phosphosilicate glass with one P to eight Si (modelled as Si32P4O74), reaction P=O + HF → P(F)-OH of one molecule with one P=O bond, at one 1.46 Å bond picked as typical, with the attacked P bonded to 4 O, and the double bond's O to 1 P by transition-state theory on r2SCAN+rVV10 (remark: not checked against measurements; the glass is a bond-switching model; no tunnelling or back reaction) => log10 of the pre-exponential factor in s⁻¹ at 25 °C, including the zero-point contribution 12.4, intrinsic rate constant at 400 °C with the molecule in place at the bond (log10 of the value in s⁻¹) 3.6, log10 of the reaction rate per bond in s⁻¹ at 400 °C, in equilibrium with the gas at 1 bar 1.1, log10 of the pre-exponential factor in s⁻¹ at 400 °C, including the zero-point contribution 12.2, intrinsic rate constant at 900 °C with the molecule in place at the bond (log10 of the value in s⁻¹) 7.2, log10 of the reaction rate per bond in s⁻¹ at 900 °C, in equilibrium with the gas at 1 bar 3.0
a-SiN:H ([H] = 20 at.%, cell composition Si44N62H26), reaction Si-H + CH3OH → Si-OCH3 + H2 of one molecule with one Si-H bond, at one 1.47 Å bond picked as typical, with the attacked Si bonded to H at 1.47, N at 1.70, N at 1.73 and N at 1.78 Å, and the leaving H to 1 Si by transition-state theory on r2SCAN+rVV10 (remark: not checked against measurements; the glass is a bond-switching model; no tunnelling or back reaction) => log10 of the pre-exponential factor in s⁻¹ at 900 °C, including the zero-point contribution 12.9
glassy Si2N2O, reaction Si-O + H2O → Si-OH + H-O of one molecule with one Si-O bond, at one 1.63 Å bond picked for a low transition state, with the attacked Si bonded to 3 O and 1 N, and the leaving O to 2 Si at an angle of 120° to the bond by transition-state theory on r2SCAN+rVV10 (remark: not checked against measurements; a learned potential made the glass; the attacked bond doesn't fully break; no tunnelling or back reaction) => log10 of the pre-exponential factor in s⁻¹ at 25 °C, including the zero-point contribution 14.7, intrinsic rate constant at 400 °C with the molecule in place at the bond (log10 of the value in s⁻¹) 9.6, log10 of the reaction rate per bond in s⁻¹ at 400 °C, in equilibrium with the gas at 1 bar 6.0, log10 of the pre-exponential factor in s⁻¹ at 400 °C, including the zero-point contribution 13.7, intrinsic rate constant at 900 °C with the molecule in place at the bond (log10 of the value in s⁻¹) 11.0, log10 of the reaction rate per bond in s⁻¹ at 900 °C, in equilibrium with the gas at 1 bar 5.7
fluorosilicate glass (SiOF) with 7% F (modelled as Si36F8O68), reaction Si-O + HF → Si-F + H-O of one molecule with one Si-O bond, at one 1.63 Å bond picked for a low transition state, with the attacked Si bonded to 4 O, and the leaving O to 2 Si at an angle of 132° to the bond by transition-state theory on r2SCAN+rVV10 (remark: not checked against measurements; the glass is a bond-switching model; the highest of 2 saddles; no tunnelling or back reaction) => log10 of the pre-exponential factor in s⁻¹ at 900 °C, including the zero-point contribution 11.6
amorphous hydrogenated silicon with 10 at.% hydrogen content (simulated as H12Si108), reaction Si-H + H2O → Si-OH + H2 of one molecule with one Si-H bond, at one 1.49 Å bond picked as typical, with the attacked Si bonded to H at 1.49, H at 1.49, Si at 2.30 and Si at 2.30 Å, and the leaving H to 1 Si by transition-state theory on r2SCAN+rVV10 (remark: not checked against measurements; a learned potential made the glass; no tunnelling or back reaction) => log10 of the pre-exponential factor in s⁻¹ at 25 °C, including the zero-point contribution 14.6, intrinsic rate constant at 400 °C with the molecule in place at the bond (log10 of the value in s⁻¹) 4.3, log10 of the pre-exponential factor in s⁻¹ at 400 °C, including the zero-point contribution 13.2, intrinsic rate constant at 900 °C with the molecule in place at the bond (log10 of the value in s⁻¹) 7.6, log10 of the pre-exponential factor in s⁻¹ at 900 °C, including the zero-point contribution 12.8
borophosphosilicate glass (BPSG) with 3 B and 2 P atoms per 14 Si atoms (Si28B6P4O75 cell), reaction P-O + HF → P-F + H-O of one molecule with one P-O bond, at one 1.56 Å bond picked as typical, with the attacked P bonded to 4 O, and the leaving O to 1 P and 1 Si at an angle of 151° to the bond by transition-state theory on r2SCAN+rVV10 (remark: not checked against measurements; the glass is a bond-switching model; other bonds change too; the highest of 3 saddles; the H passes by way of another atom; a higher saddle may lie on the way; no tunnelling or back reaction) => log10 of the pre-exponential factor in s⁻¹ at 900 °C, including the zero-point contribution 11.9
non-crystalline silicon oxycarbide containing 9 atom % C but no H (simulation cell Si42C10O64), reaction Si-O + H2 → Si-H + H-O of one molecule with one Si-O bond, at one 1.7 Å bond picked for a low transition state, with the attacked Si bonded to 3 O and 1 C, and the leaving O to 2 Si at an angle of 125° to the bond by transition-state theory on r2SCAN+rVV10 (remark: not checked against measurements; the glass is a bond-switching model; no tunnelling or back reaction) => log10 of the pre-exponential factor in s⁻¹ at 900 °C, including the zero-point contribution 9.0
glassy SiO2, reaction Si-O + CH3OH → Si-OCH3 + H-O of one molecule with one Si-O bond, at one 1.63 Å bond picked as typical, with the attacked Si bonded to 4 O, and the leaving O to 2 Si at an angle of 126° to the bond by transition-state theory on r2SCAN+rVV10 (remark: not checked against measurements; a learned potential made the glass; the highest of 2 saddles; no tunnelling or back reaction) => log10 of the pre-exponential factor in s⁻¹ at 25 °C, including the zero-point contribution 14.1, intrinsic rate constant at 400 °C with the molecule in place at the bond (log10 of the value in s⁻¹) 4.1, log10 of the reaction rate per bond in s⁻¹ at 400 °C, in equilibrium with the gas at 1 bar -6.4, log10 of the pre-exponential factor in s⁻¹ at 400 °C, including the zero-point contribution 13.1, intrinsic rate constant at 900 °C with the molecule in place at the bond (log10 of the value in s⁻¹) 7.6, log10 of the reaction rate per bond in s⁻¹ at 900 °C, in equilibrium with the gas at 1 bar -2.0
glassy ZrO2, reaction Zr-O + NH3 → Zr-NH2 + H-O of one molecule with one Zr-O bond, at one 2.02 Å bond picked for a low transition state, with the attacked Zr bonded to 6 O, and the leaving O to 3 Zr at angles of 130° and 132° to the bond by transition-state theory on r2SCAN+rVV10 (remark: not checked against measurements; a learned potential made the glass; other bonds change too; includes the molecule's move from another atom, where it may react more easily; the attacked bond doesn't fully break; no tunnelling or back reaction) => log10 of the pre-exponential factor in s⁻¹ at 25 °C, including the zero-point contribution 15.0, log10 of the pre-exponential factor in s⁻¹ at 400 °C, including the zero-point contribution 13.9, log10 of the pre-exponential factor in s⁻¹ at 900 °C, including the zero-point contribution 13.6
hydrogenated amorphous SiC with 42 atomic percent hydrogen (simulated as Si40C44H60), reaction Si-CH3 + HCl → Si-Cl + CH4 of one molecule with one Si-CH3 bond, at one 1.87 Å bond picked for a low transition state, with the attacked Si bonded to 1 H and 3 C, and the leaving C to 3 H and 1 Si at angles of 107°, 112° and 114° to the bond by transition-state theory on r2SCAN+rVV10 (remark: not checked against measurements; the glass is a bond-switching model; no tunnelling or back reaction) => log10 of the pre-exponential factor in s⁻¹ at 25 °C, including the zero-point contribution 12.3, intrinsic rate constant at 400 °C with the molecule in place at the bond (log10 of the value in s⁻¹) 5.5, log10 of the reaction rate per bond in s⁻¹ at 400 °C, in equilibrium with the gas at 1 bar -1.1, log10 of the pre-exponential factor in s⁻¹ at 400 °C, including the zero-point contribution 12.7, intrinsic rate constant at 900 °C with the molecule in place at the bond (log10 of the value in s⁻¹) 8.7, log10 of the reaction rate per bond in s⁻¹ at 900 °C, in equilibrium with the gas at 1 bar 2.3
silicon-rich hydrogenated amorphous silicon nitride (SiN:H) with 13% H (modelled as Si52N56H16), reaction Si-N + H2 → Si-H + H-N of one molecule with one Si-N bond, at one 1.79 Å bond picked for a low transition state, with the attacked Si bonded to 2 N and 2 Si, and the leaving N to 3 Si at angles of 112° and 115° to the bond by transition-state theory on r2SCAN+rVV10 (remark: not checked against measurements; the glass is a bond-switching model; the attacked bond doesn't fully break; no tunnelling or back reaction) => log10 of the pre-exponential factor in s⁻¹ at 25 °C, including the zero-point contribution 12.9, intrinsic rate constant at 400 °C with the molecule in place at the bond (log10 of the value in s⁻¹) 4.2, log10 of the reaction rate per bond in s⁻¹ at 400 °C, in equilibrium with the gas at 1 bar -3.5, log10 of the pre-exponential factor in s⁻¹ at 400 °C, including the zero-point contribution 12.4, intrinsic rate constant at 900 °C with the molecule in place at the bond (log10 of the value in s⁻¹) 7.4, log10 of the reaction rate per bond in s⁻¹ at 900 °C, in equilibrium with the gas at 1 bar 0.8
glassy Si4O5N2, reaction Si-O + HF → Si-F + H-O of one molecule with one Si-O bond, at one 1.61 Å bond picked as typical, with the attacked Si bonded to 2 O and 2 N, and the leaving O to 2 Si at an angle of 167° to the bond by transition-state theory on r2SCAN+rVV10 (remark: not checked against measurements; a learned potential made the glass; other bonds change too; a higher saddle may lie on the way; no tunnelling or back reaction) => log10 of the pre-exponential factor in s⁻¹ at 900 °C, including the zero-point contribution 12.4